Calculated properties

Within r²SCAN, Ca on Al's site next to interstitial Cu in alpha-Al2O3 (space group R-3c) (charge 0, atom: Cu with 6 O at 2.01 to 2.13 Å and 2 Al at 2.17 to 2.29 Å, part of the defect) is found to have a Bader charge of Cu (ground state) of 0.54 e. A free-standing (110) nanofilm (thickness 1.3 nm) of Al3Sc (space group Pm-3m) (9 atomic layers, Al-terminated on both sides, ordered F adlayer of 4.2 atoms/nm² on the top surface) was studied in r²SCAN, where its height of F above the film's highest atom equals 1.21 Å and its shortest distance from adsorbed F to Al equals 1.88 Å. Within HSE06-D3(BJ)//r2SCAN+rVV10 with a CCSD(T) cluster correction, the reaction O-SiH3* + OH → O-SiH2* + H2O (hydrogen abstraction by a radical; following O-H* + SiH3(NiPr2) → O-SiH3* + HNiPr2; the grafted Si is bonded to one O of the surface) on (101)-oriented alpha-cristobalite SiO2 with a silanol number of 4.9 OH/nm2 (all single silanols) (A_cell = 1.63 nm²) (remark: not checked against measurements) is found to have a reaction energy (from the separated reactants to the separated products) of -1.14 eV, a reaction energy (from the separated reactants to the adsorbed products, before desorption) of -1.72 eV and a desorption energy of the gaseous product of 0.58 eV. The O self-interstitial (O_i) in monoclinic ZrO2 (total magnetic moment 1 μB for q = +1 and 0 μB for q = 0) was studied in HSE06 (remark: one charge is never the lowest (negative U); one vibration describes it poorly; from an extrapolated curve; such barriers missed their lab check, and real ones can be far lower), where its Marcus capture barrier (electron capture at charge +1) equals 1.27 eV. Within HSE06 ΔSCF on r2SCAN+rVV10 geometries, a Si atom (bonded to 4 Br, and to 2 O of the surface) of intact adsorbed SiBr4 on amorphous HfO2 with 6.7 OH per nm² (coverage 0.84 per nm²) (remark: its lab check passed, but had no case like this; one small patch, and a learned potential made the glass; at best metastable, as a reacted form is lower) is found to have a core-level Si 2p3/2 binding energy (from the vacuum level of the adsorbate-free surface, calibrated to one measured line) of 107.59 eV. A Ga atom (bonded to 4 O; 3.50 Å from the defect) at an O vacancy holding one H (charge -1; as H on metal; the missing O was bonded to 1 In, 1 Ga and 1 Zn; nearest metals In at 1.6 Å, Zn at 1.9 Å, Ga at 2.1 Å, Ga at 3.1 Å and Ga at 3.3 Å) in amorphous phase of In-Ga-Zn-O with 1:2:1 cation stoichiometry was studied in r²SCAN (remark: not checked against measurements; a learned potential made the glass; it may ionize in a larger cell; metals trap two of the electrons, and in HSE06 such forms are almost never as stable as charge +1; includes a lasting rearrangement of the glass; without the cell's charged background, about 0.2 eV higher per unit of positive charge; with the core hole its sign may differ), where its initial-state Ga 1s binding-energy shift (relative to its element's mean in the defect-free film) equals -0.14 eV and its initial-state Ga 1s binding-energy shift (relative to the same atom without the defect) equals -0.06 eV. An O atom (bonded to 2 In, 1 Ga and 1 Zn at 1.86 to 2.48 Å) in amorphous In-Ga-Zn oxide (In:Ga:Zn = 3:2:1) (defect-free, quenched sample 8) was studied in HSE06 on r2SCAN geometries (remark: such values missed their lab check; a learned potential made the glass; the sign means little, as η is near 1), where its quadrupole coupling C_Q of ¹⁷O equals 3.98 MHz. Within r²SCAN, the recoil ejection of SiHF from the surface of H-terminated Si(110) (one H per surface Si) after addition of 0.8 HF per nm² (T = 0 K, supercell area 1.25 nm², outward normal recoil of the whole SiHF species, with its Si atom 1.45 Å deeper than the topmost atom and 2 Si–Si bonds to the surface) (remark: Bader's method divides the host's own bonds unreliably) is found to have a Bader charge of the kicked Si (before the kick) of 1.35 e and a mean Bader charge of the Si bonded to it (before the kick) of 0.66 e. non-polar orthorhombic (Pbcn) HfO2 with C on 3.12% of the anion sites and compensating vacancies on 3.12% of the O sites (stress-free, Hf32C2O60 cell) was studied in HSE06 on r2SCAN+rVV10 geometries (remark: not checked against measurements), where its energy relative to the polar Pca21 phase equals 36.3 meV per formula unit. BP (F-43m) at a substitutional Si doping level of 6.7×10²⁰ cm⁻³ (P-site dopant fraction x = 1.56%) (periodic charge-neutral doping, pristine r2SCAN lattice constants) was studied in r²SCAN (remark: not checked against measurements), where its change from spin-orbit coupling in the Fermi level's depth in the band (undoped host with as many holes in rigid bands) equals 0.013 eV. The band of the skeletal bend at B bonded to two F and Mo (the lower in wavenumber of 2 such; one mode per cell) at the reacting site before the step F* + BF2* → BF3 (earlier: BF3 dissociates at its bond to F) on bare molybdenum (110) substrate (1.1 nm² per periodic cell) was studied in PBEsol (remark: not checked against measurements), where its infrared intensity (per cell, field normal to the surface) equals 0.1 km/mol. Within TASK, extra Ga atom at an interstitial site near the amorphous Al2O3/amorphous InGa3Zn2O8 interface (1.3 Å into the amorphous InGa3Zn2O8 from interface 1, bonded to 4 O at charge +3, bonded to 1 Ga + 3 O at charge +1) (remark: one site in one model; shallow levels aren't counted; includes a wider rearrangement of the stack; the defect moves or rebonds away from this site) is found to have a stable charge with the Fermi level at the VBM of amorphous InGa3Zn2O8 of 3 e and a stable charge with the Fermi level at the CBM of amorphous InGa3Zn2O8 of 1 e.